Computed values

[optB88-vdW//rev-vdW-DF2] elementary step cyclo[CH2CH2CH2CH2CH]* → cyclo[CH2CH2CH2CHCH]* + H* on D0₂₃-type ZrAl3(110) with Al termination (remark: not checked against measurements): reaction energy (each species adsorbed separately) = 0.00 eV